DFT results

When orthorhombic BaPtSe (Cmcm, #63) is calculated with HSE06, the V/N is 29 Å^3/atom.
When trigonal CsCu₃O₂ (P3̄m1, #164) is calculated with r²SCAN, the calculated Kane energy E_P of the lowest direct interband transition is 0.45 eV.
We ran r²SCAN+rVV10 on Li2SeCl6 (P-31m) and found that its calculated band gap is 3.0 eV.
We ran r²SCAN on cubic Pd₂Sb (Fm3̄m, #225) and found that its planar-surface α_s is 29 %, its plasmonic figure of merit −ε′/ε″ at 800 nm is 3.87, its R at 800 nm is 89 %, its visible light transmission (VLT) at 10 nm film thickness is 59 % and its ΔR between polarizations at 800 nm is 0 points.